| crystal | functional | remark | harmonic free energy of adsorption at 10 Pa (200 °C) [eV] | harmonic free energy of adsorption at 10 Pa (300 °C) [eV] | harmonic free energy of adsorption at 10 Pa (400 °C) [eV] |
|---|---|---|---|---|---|
| AlH3(N(CH3)3) adsorbed on Al-terminated RuAl(100) | rev-vdW-DF2 | this method missed its lab check on binding energies | -0.69 | -0.40 | -0.12 |
| Al(N(CH3)2)2F* on IrAl(110) with mixed Al/Ir termination | optB88-vdW//rev-vdW-DF2 | the same calculation in rev-vdW-DF2 missed its lab check on binding energies | -1.55 | -1.23 | -0.92 |